First-principles data

## zinc-blende GeSi, nearest-neighbor Sn(Ge)–H(i) pair, an ordered alloy, charge -1, atom: Si with 1 H at 1.60 Å, 3 Ge at 2.38 Å and 1 Sn at 2.72 Å, 1.6 Å from the defect
r2SCAN ΔSCF results
remark: such values missed their lab check; one k-point can split like atoms by about 0.3 eV; the frozen core may make Si's shifts 10 to 20% too large
initial-state component of the silicon 2p XPS chemical shift, referenced to the defect-free host: -0.59 eV
core-hole screening component of the silicon 2p XPS chemical shift vs. the defect-free crystal: 0.07 eV

## Si4O5N2/Si(001), Si atom (bonded to 1 H at 1.49 Å, 2 O at 1.62 to 1.64 Å and 1 Si at 2.48 Å; bonded to the added H; 0.1 Å into the Si from the interface) at interstitial H (charge 0; spin moment 1 μB; 0.4 Å into the Si from the interface) in a stack
PBEsol ΔSCF on HSE06 geometries results
remark: atoms' shifts narrowly missed their lab check; one small model of the interface; the frozen core made Si's shifts 12% too large in test molecules
Si 2p core-level shift in the initial-state approximation, with respect to the same atom in the absence of the defect: -0.33 eV
final-state (screening) contribution to the Si 2p binding energy shift relative to the same atom in the defect-free structure: 0.15 eV

## SiO2 on the polar faces of 4H-SiC, Si atom (bonded to 1 O at 1.66 Å and 4 C at 1.87 to 2.01 Å; bonded to the added C; 0.3 Å into the 4H-SiC from the interface at the C face (000-1) of 4H-SiC) at interstitial C (charge -1; spin moment 1 μB; 2.2 Å into the 4H-SiC from the interface at the C face (000-1) of 4H-SiC) in a stack
PBEsol ΔSCF on HSE06 geometries results
remark: atoms' shifts narrowly missed their lab check; one small model of the interface; the frozen core made Si's shifts 12% too large in test molecules
Si 2p initial-state shift with respect to the average binding energy in the interior of the 4H-SiC without the defect: -0.45 eV
Si 2p binding energy shift due to final-state effects, relative to the average inside the 4H-SiC with the defect absent: 0.18 eV

## model structure 2 for the SiO2-on-Si(001) system, Si atom (bonded to 1 H at 1.49 Å, 1 O at 1.63 Å and 2 Si at 2.29 to 2.32 Å; bonded to the added H; 2.3 Å into the Si from the interface) at an O vacancy with added H (charge 0; spin moment 1 μB; 1.1 Å into the Si from the interface) in a stack
PBEsol ΔSCF on HSE06 geometries results
remark: atoms' shifts narrowly missed their lab check; one small model of the interface; the passivant doesn't stay bonded at the defect; the frozen core made Si's shifts 12% too large in test molecules
initial-state component of the Si 2p binding-energy shift, referenced to the average peak position inside the pristine silicon: 0.03 eV
final-state contribution to the Si 2p core-level shift relative to the mean line inside defect-free Si: 0.56 eV

## monoclinic HfO2(001) slab supported on non-crystalline SiO2, Si atom (bonded to 3 O at 1.70 to 1.75 Å and 1 Hf at 2.90 Å; 1.4 Å from the defect's centre; 0.6 Å into the amorphous SiO2 from the interface) at an O vacancy (charge -1; spin moment 1 μB; 0.2 Å into the monoclinic HfO2 from the interface) in a stack
PBEsol ΔSCF on HSE06 geometries results
remark: atoms' shifts narrowly missed their lab check; one small model of the interface; the frozen core made Si's shifts 12% too large in test molecules
Si 2p core-level shift in the initial-state approximation, with respect to the same atom in the absence of the defect: -1.18 eV
final-state (screening) contribution to the Si 2p binding energy shift relative to the same atom in the defect-free structure: -0.70 eV